Calculated properties

O diffusion within the Σ5 symmetric tilt grain boundary with (210) boundary plane and [001] tilt axis in fcc Ir | DFT (PBEsol) (remark: the same calculation in r2SCAN missed its lab check) | segregation energy from its most stable site in bulk Ir (negative if bound) -1.55 eV
N diffusion along the coincidence interface of Ir(111) with two sheets of graphene, 13:16 coincidence cell, 13.9° rotation, graphene strained -0.5% and -0.5% | r²SCAN+rVV10 (remark: the same calculation in r2SCAN missed its lab check; an idealized interface) | segregation energy from its most stable site in bulk Ir (negative if bound) -3.03 eV